Simulation summary

ordered HgS$_{0.8}$Se$_{0.2}$ [I$\bar{4}$] / PET-OMAD-S (machine-learned potential) / bulk modulus B$_{0}$ 56 GPa
Cd$_{3}$Hg$_{2}$Se$_{3}$Te$_{2}$ [Cm] / DFT (r2SCAN) / volume per atom 31 Å³/atom